Simulation summary

We ran DFT-PBEsol on CaZnP (space group C2/m) (remark: without LO-TO splitting) and found that its top optical phonon is 289 cm-1.
When Mg2CoSn (space group P6_3/mmc) is calculated with BLYP (remark: doubtful: it includes the strain energy of another functional's geometry), the energy of formation is -0.07 eV/atom.
When CoPtSe4 (space group P2/m) (uniaxial strain ε = +1.5% along [010]) is calculated with DFT-r2SCAN, the density of states within about 0.2 eV of the Fermi level is 0.284 states/eV per atom.
When TiNb2 (space group I4/mmm) is calculated with DFT-HSE06, the calculated band gap is 0.00 eV.